According to DFT-HSE06, an O vacancy with added 2 H near the interface of SiO2 on Si(001) (model 3) (0.4 Å into the amorphous SiO2 from interface 1) (remark: one site in one model; not checked against measurements) has a binding energy (positive if bound) relative to 2 separate atoms of interstitial H 5.4 Å into the amorphous SiO2 (Fermi level at the VBM of Si) of 1.41 eV, a binding energy (positive if bound) relative to 2 separate atoms of interstitial H 5.4 Å into the amorphous SiO2 (Fermi level at mid-gap of Si) of 2.53 eV and a binding energy (positive if bound) relative to 2 separate atoms of interstitial H 5.4 Å into the amorphous SiO2 (Fermi level at the CBM of Si) of 3.64 eV.